{"compound": "cassiterite (tin dioxide)", "system": "indium–hydrogen complex (In_Sn–H_i), charge +1, spin 1/2, about C1 symmetry, nucleus: Sn with 6 O at 2.04 to 2.09 Å, 4.78 Å from the atom with the most spin", "method": "PBEsol on HSE06 geometries", "remark": "the isotropic part lacks core polarization", "isotropic ¹¹⁹Sn hyperfine coupling constant A_iso [MHz]": 28.5, "anisotropic part (A∥ − a)/2 of the ¹¹⁹Sn hyperfine interaction [MHz]": -0.25}